bare (010) β-Ga2O3, F atom (in F4Mo; bonded to Mo; F-Mo 1.82 Å) of reacted MoF6 (split into F4Mo (on Ga and O) and 2 × F (on Ga)), coverage 0.73 per nm² / r²SCAN ΔSCF on r²SCAN+rVV10 geometries (remark: not checked against measurements; the surface is metastable, as it has a lower form; other products may be lower) / initial-state part of the F 1s shift (relative to F bonded to Mo in gaseous MoF6): 0.05 eV
Si3N4 (amorphous, 4.3 NH2 + 4.3 NH per nm²), F atom (in C4F5; bonded to C; F-C 1.37 Å; one of 3 alike) of reacted hexafluorobutadiene (split into C4F5 (on N) and F (on Si)), coverage 0.86 per nm² / r²SCAN ΔSCF on r²SCAN+rVV10 geometries (remark: not checked against measurements; one small patch, and a learned potential made the glass; the surface is metastable, as it has a lower form; other products may be lower) / initial-state part of the F 1s shift (relative to F bonded to C in gaseous C4F6, a weighted mean over 6 such atoms): -1.72 eV
clean hexagonal La2O3(0001), F atom (in F4S; bonded to S; F-S 1.58 Å) of reacted SF6 (split into F4S (on La) and 2 × F (on La)), coverage 0.83 per nm² / r²SCAN ΔSCF on r²SCAN+rVV10 geometries (remark: not checked against measurements; other products may be lower) / initial-state part of the F 1s shift (relative to F bonded to S in gaseous SF6): -0.26 eV
(111) face of TiN with NH filling all positions of the missing next nitrogen layer, F atom (in F2HN, which has no bond to the surface; bonded to N; one of 2 alike) of reacted NF3 (split into F2HN (with H from the slab, with no bond to the surface) and F (on Ti)), coverage 1.08 per nm² / r²SCAN ΔSCF on r²SCAN+rVV10 geometries (remark: not checked against measurements; an idealized termination; other products may be lower) / initial-state part of the F 1s shift (relative to F bonded to N in gaseous NF3, after adding the adsorbate-free surface's work function): -2.52 eV